At the RPBE-D3//r2SCAN+rVV10 level, SiH2(NHtBu)2 adsorbed on chlorinated monoclinic HfO2(-111), with 2.3 terminal Cl and 6.9 bridging Cl per nm² (coverage 0.76 per nm², intact) (remark: not checked against measurements) shows an adsorption energy, negative when adsorption is favourable of -0.69 eV.